DFT results

r2SCAN+rVV10 predicts that TlSr2YBr8 (space group P2/m, #10) has a b-axis hole mass m_h,b of 0.69 m₀, a hole effective mass along a direction 3° from [10−1] of 0.70 m₀ and a hole effective mass along a direction 6° from [101] of 6.7 m₀.

r2SCAN+U gives CoGeRuO6 (space group P-31c) an average QTAIM atomic volume of Co of 8.9 Å^3, an average QTAIM atomic volume of Ge of 6.0 Å^3, an average QTAIM atomic volume of Ru of 9.4 Å^3 and an average QTAIM atomic volume of O of 11.2 Å^3.

r2SCAN+rVV10 gives C20H13I (space group R-3, #148) an average QTAIM atomic volume of C of 10.5 Å^3, an average QTAIM atomic volume of H of 6.8 Å^3 and an average QTAIM atomic volume of I of 42.5 Å^3.

r2SCAN+rVV10 predicts that Cs3Sr2UTe6 (space group C2/m, #12) has a VBM-referenced center of mass of the occupied Te 5s partial DOS of -9.56 eV, a Te 5p electron count per atom (filled states) of 4.9 and a VBM-referenced center of mass of the occupied Te 5p partial DOS of -0.99 eV.